Crystal; Symmetry; observed; Method; Remark; ΔEf [eV/atom]
AgFeRh4Al2; No. 123; -; MACE-MPA-0 (machine-learned potential); -; -0.5
Zr2ScRh3; No. 71; -; r²SCAN; -; -0.9
Ti2Cl3Br3; No. 38; -; HSE06+D3(BJ); doubtful: it includes the strain energy of another functional's geometry; -1.7
Sc2MnCdC; No. 123; -; r²SCAN; "not the ground state; doubtful"; -0.4
BaInVF6; P312; -; PBEsol; -; -2.9
Ru2RhAl; No. 123; -; PBEsol; -; -0.1
CuAl2PS2; No. 119; -; revTPSS; doubtful: it includes the strain energy of another functional's geometry; -0.7
Ir3NiSi2; Fmmm; -; r2SCAN-L; doubtful: it includes the strain energy of another functional's geometry; -0.5
Cs2MgCdAg2S4; No. 21; -; PBEsol; -; -0.9
Ir2Sn; Pnma; -; HSE06; -; -0.1
Sn2Pb2SeTe3; No. 65; -; PBEsol; -; -0.4
MnPt7Si2; No. 139; -; LDA; -; -0.5
SnCl3F3Si; No. 12; -; LDA; doubtful: it includes the strain energy of another functional's geometry; -1.8
hafnium germanate; No. 65; -; r²SCAN; -; -2.7
In4As; No. 164; -; RPA@r2SCAN; doubtful: it includes the strain energy of another functional's geometry; 0.1
ZrSc2Pt3Zn3; No. 38; -; PBEsol; -; -0.9
PuNTe; No. 129; -; rVV10; -; -1.2
ZrCu2Sn; P63/mmc; -; r²SCAN; -; -0.3
ScBi2Se4; No. 166; -; vdW-DF3-opt1; -; -0.7
Fe9Co2Pd; No. 123; -; LDA; -; 0.1
Hf2Se3; No. 148; -; r²SCAN; -; -1.4
rhombohedral double perovskite Ba2BiTaO6; -; -; r²SCAN; -; -2.8
YIr2GeP; I4mm; -; PBEsol; -; -0.9
high-pressure clinoenstatite (magnesium metasilicate); No. 15; MgSiO3 (enstatite, Pbca): formation enthalpy = -1548.9 kJ/mol (298 K); r2SCAN+rVV10; doubtful: it includes the strain energy of another functional's geometry; -3.2